First-principles data

When In on Ga's site in CuPt-ordered InGaP2 [R3m] (in the growth that favours it most) is calculated with r2SCAN with HSE06 band edges (remark: Its formation energy is below zero at every Fermi level, so either the crystal takes up this defect in bulk, or a competing phase that would limit it isn't listed), the formation energy with Fermi level in mid gap is -0.15 eV.